Within r2SCAN+U, MgCd₂PuO₆ [R3] is found to have an occupation n_4d per Cd atom of 9.9, a mean energy of the filled cadmium 4d states measured from the valence band edge of -6.96 eV, an occupation n_6d per Pu atom of 1.7, a mean energy of the filled plutonium 6d states measured from the valence band edge of -3.84 eV, an occupation n_5f per Pu atom of 4.7 and a mean energy of the filled plutonium 5f states measured from the valence band edge of -1.95 eV.

Within r2SCAN+U, Co₂Mn₃O₈ [Pmn2₁] is found to have an occupation n_3d per Co atom of 7.1, a mean energy of the filled cobalt 3d states measured from the valence band edge of -2.65 eV, an occupation n_3d per Mn atom of 4.8, a mean energy of the filled manganese 3d states measured from the valence band edge of -4.36 eV, an occupation n_2p per O atom of 5.0 and a mean energy of the filled oxygen 2p states measured from the valence band edge of -3.64 eV.

Within DFT (r2SCAN), Zr6Sb2As [Amm2] is found to have an occupation n_4d per Zr atom of 3.2, an occupied Zr 4d band center relative to the Fermi level of -2.10 eV, an occupation n_5s per Sb atom of 1.4, an occupied Sb 5s band center relative to the Fermi level of -10.57 eV, an occupation n_5p per Sb atom of 3.6 and an occupied Sb 5p band center relative to the Fermi level of -3.96 eV.

Within DFT (r2SCAN), LaY₃Co [C2/m] is found to have an occupation n_5d per La atom of 2.5, an occupied La 5d band center relative to the Fermi level of -1.45 eV, an occupation n_4f per La atom of 0.2, an occupied La 4f band center relative to the Fermi level of -1.44 eV, an occupation n_4d per Y atom of 2.0 and an occupied Y 4d band center relative to the Fermi level of -1.22 eV.

Within DFT (r2SCAN), Ta₂Ru₃Rh₃ [Pmmm] is found to have an occupation n_5d per Ta atom of 3.8, an occupied Ta 5d band center relative to the Fermi level of -3.02 eV, an occupation n_4d per Ru atom of 7.2, an occupied Ru 4d band center relative to the Fermi level of -2.61 eV, an occupation n_4d per Rh atom of 8.2 and an occupied Rh 4d band center relative to the Fermi level of -3.02 eV.

Within r2SCAN+rVV10, C₂H₈CoMoN₂O₄ [P2₁/c] is found to have an occupation n_4d per Mo atom of 3.5, a mean energy of the filled molybdenum 4d states measured from the valence band edge of -5.64 eV, an occupation n_2p per C atom of 2.9, a mean energy of the filled carbon 2p states measured from the valence band edge of -6.58 eV, an occupation n_2p per O atom of 4.8 and a mean energy of the filled oxygen 2p states measured from the valence band edge of -4.15 eV.

Rb₂HgTeS [P2₁/m] was studied in r2SCAN+rVV10, where its occupation n_5p per Te atom equals 5.0, its mean energy of the filled tellurium 5p states measured from the valence band edge equals -1.56 eV, its occupation n_3p per S atom equals 5.2 and its mean energy of the filled sulfur 3p states measured from the valence band edge equals -1.17 eV.

Within DFT (r2SCAN), LaRh₃P [I4mm] is found to have an occupation n_3p per P atom of 3.3 and an occupied P 3p band center relative to the Fermi level of -4.96 eV.

Within DFT (r2SCAN), Fe₅Co [C2/m] is found to have an occupation n_3d per Fe atom of 6.8, an occupied Fe 3d band center relative to the Fermi level of -2.42 eV, an occupation n_3d per Co atom of 7.8 and an occupied Co 3d band center relative to the Fermi level of -2.51 eV.

Within DFT (r2SCAN), Sc5Zr5Ge6 [Amm2] is found to have an occupation n_3d per Sc atom of 1.9, an occupied Sc 3d band center relative to the Fermi level of -1.86 eV, an occupation n_4d per Zr atom of 3.0, an occupied Zr 4d band center relative to the Fermi level of -1.82 eV, an occupation n_4s per Ge atom of 1.4 and an occupied Ge 4s band center relative to the Fermi level of -8.88 eV.

Within r2SCAN+rVV10, C₁₆H₁₂N₂NiO₅ [P-1] is found to have an occupation n_2p per N atom of 3.5, a mean energy of the filled nitrogen 2p states measured from the valence band edge of -5.13 eV, an occupation n_1s per H atom of 0.6, a mean energy of the filled hydrogen 1s states measured from the valence band edge of -6.46 eV, an occupation n_3d per Ni atom of 8.3 and a mean energy of the filled nickel 3d states measured from the valence band edge of -1.49 eV.

Eu3Rh8B6 [Fmmm] was studied in DFT (r2SCAN), where its occupation n_2p per B atom equals 2.3 and its occupied B 2p band center relative to the Fermi level equals -4.12 eV.

SrCa₂Ge₆ [P6/mmm] was studied in DFT (r2SCAN), where its occupation n_4s per Ge atom equals 1.5, its occupied Ge 4s band center relative to the Fermi level equals -8.50 eV, its occupation n_4p per Ge atom equals 3.1 and its occupied Ge 4p band center relative to the Fermi level equals -3.13 eV.

C₈H₃Cl₂FN₂ [P2₁/c] was studied in r2SCAN+rVV10, where its occupation n_3p per Cl atom equals 5.0, its mean energy of the filled chlorine 3p states measured from the valence band edge equals -2.96 eV, its occupation n_2p per F atom equals 5.3 and its mean energy of the filled fluorine 2p states measured from the valence band edge equals -5.83 eV.

Ba3FeGe5O14 [C2] was studied in r2SCAN+U, where its occupation n_4p per Ge atom equals 1.0, its mean energy of the filled germanium 4p states measured from the valence band edge equals -6.29 eV, its occupation n_2p per O atom equals 5.0 and its mean energy of the filled oxygen 2p states measured from the valence band edge equals -4.56 eV.

KCaLaCl₆ [P-31c] was studied in r2SCAN+rVV10, where its occupation n_3p per K atom equals 6.0, its mean energy of the filled potassium 3p states measured from the valence band edge equals -10.75 eV, its occupation n_5d per La atom equals 1.5, its occupation n_4f per La atom equals 0.2, its mean energy of the filled lanthanum 4f states measured from the valence band edge equals -0.54 eV and its occupation n_3p per Cl atom equals 5.6.

Within r2SCAN+rVV10, Rb₈As₂Te [Immm] is found to have an occupation n_5s per Te atom of 1.8, a mean energy of the filled tellurium 5s states measured from the valence band edge of -10.50 eV, an occupation n_5p per Te atom of 5.3 and a mean energy of the filled tellurium 5p states measured from the valence band edge of -2.21 eV.

Cu₈ZnIn₂ [Immm] was studied in DFT (r2SCAN), where its occupation n_3d per Cu atom equals 9.8, its occupied Cu 3d band center relative to the Fermi level equals -3.18 eV, its occupation n_3d per Zn atom equals 10, its occupied Zn 3d band center relative to the Fermi level equals -7.66 eV, its occupation n_5s per In atom equals 1.3 and its occupied In 5s band center relative to the Fermi level equals -6.11 eV.

Within DFT (r2SCAN), NiPtGe₂ [P2₁/m] is found to have an occupation n_3d per Ni atom of 8.9, an occupied Ni 3d band center relative to the Fermi level of -2.41 eV, an occupation n_5d per Pt atom of 8.9, an occupied Pt 5d band center relative to the Fermi level of -4.36 eV, an occupation n_4s per Ge atom of 1.5 and an occupied Ge 4s band center relative to the Fermi level of -9.28 eV.

YNiPuO₆ [P-31c] was studied in r2SCAN+U, where its occupation n_5f per Pu atom equals 4.7, its mean energy of the filled plutonium 5f states measured from the valence band edge equals -2.20 eV, its occupation n_2p per O atom equals 4.6 and its mean energy of the filled oxygen 2p states measured from the valence band edge equals -2.53 eV.

C₁₃H₁₀BrN₃O₂ [P-1] was studied in r2SCAN+rVV10, where its occupation n_2p per N atom equals 3.3, its mean energy of the filled nitrogen 2p states measured from the valence band edge equals -4.58 eV, its occupation n_4p per Br atom equals 5.0 and its mean energy of the filled bromine 4p states measured from the valence band edge equals -2.33 eV.

ThCuPO [P4/nmm] was studied in DFT (r2SCAN), where its occupation n_3p per P atom equals 4.0, its occupied P 3p band center relative to the Fermi level equals -3.72 eV, its occupation n_2p per O atom equals 4.6 and its occupied O 2p band center relative to the Fermi level equals -5.58 eV.

Within r2SCAN+U+rVV10, CoCl₂·6H₂O [C2/m] is found to have an occupation n_3d per Co atom of 7.2, a mean energy of the filled cobalt 3d states measured from the valence band edge of -2.06 eV, an occupation n_2p per O atom of 5.0, a mean energy of the filled oxygen 2p states measured from the valence band edge of -4.54 eV, an occupation n_1s per H atom of 0.4 and a mean energy of the filled hydrogen 1s states measured from the valence band edge of -7.33 eV.

Li6TlIrO6 [R-3m] was studied in DFT (r2SCAN), where its occupation n_6s per Tl atom equals 1.7, its mean energy of the filled thallium 6s states measured from the valence band edge equals -5.18 eV, its occupation n_6p per Tl atom equals 0.8, its mean energy of the filled thallium 6p states measured from the valence band edge equals -3.87 eV, its occupation n_5d per Ir atom equals 6.4 and its mean energy of the filled iridium 5d states measured from the valence band edge equals -4.41 eV.